Relaxed structures from a DFT study of a free-standing (110) film of 6 cation layers cut from tetragonal (P42/nmc) HfO2; indexed on a 3.6 × 3.6 × 5.2 Å cell, with 1 × (3 O replaced by 2 N) on each face per 26 Å² cell

They can include metastable forms, forms that only their symmetry keeps from distorting, and reference structures, such as a clean host or a free molecule. Many lattices were held, and may come from another functional. Learned potentials proposed many of the starting structures, and made any amorphous part.

A film (12 Hf, 4 N and 18 O atoms), relaxed in r2SCAN+rVV10:
34
Lattice="5.0421 0 0 0 5.1571 0 0 0 29" pbc="T T F"
O 3.942 3.129 6.998
O 1.409 0.519 7.625
Hf 0.037 1.92 8.141
Hf 2.796 4.306 8.162
N 1.395 3.13 9.243
N 3.949 0.525 9.313
O 3.919 3.036 9.486
Hf 0.105 4.351 10.43
Hf 2.689 2.072 10.731
O 1.527 0.448 11.129
O 3.796 3.631 11.862
O 1.277 3.163 12.033
O 3.649 1.151 12.408
Hf 2.344 4.769 12.961
Hf 4.839 2.51 13.411
O 1.061 0.925 13.851
O 3.765 4.097 14.395
O 1.277 3.651 14.605
O 3.982 1.666 15.148
Hf 0.203 0.081 15.589
Hf 2.698 2.979 16.039
O 1.394 1.439 16.591
O 3.765 4.585 16.967
O 1.246 4.117 17.138
O 3.515 2.143 17.871
Hf 2.353 0.52 18.269
Hf 4.937 3.398 18.57
O 1.122 4.714 19.514
N 1.093 2.068 19.687
N 3.647 4.619 19.757
Hf 2.245 3.443 20.838
Hf 5.005 0.673 20.859
O 3.632 2.073 21.375
O 1.1 4.62 22.002
